Computed values

At the optB88-vdW level, Cd6Te5S (space group I222) (remark: doubtful: it includes the strain energy of another functional's geometry) shows an energy of mixing from CdTe and CdS in the P3121 structure of 14.19 meV/atom. According to optB88-vdW, Cd₆TeS₅ (space group P1) (remark: doubtful: it includes the strain energy of another functional's geometry) has an energy of mixing from CdTe and CdS in the P3121 structure of 22.50 meV/atom.